First-principles data

compound	space group	system	functional	net spin on all the Hf atoms [electrons]	net spin on all the Li atoms [electrons]	net spin on all the O atoms [electrons]	net spin on all the Sc atoms [electrons]
monoclinic HfO2	P21/c	Sc on Hf's site next to interstitial Li, charge +1, spin 1/2, about C1 symmetry	DD-PBE0 on HSE06 geometries	-0.03	0.00	1.04	-0.01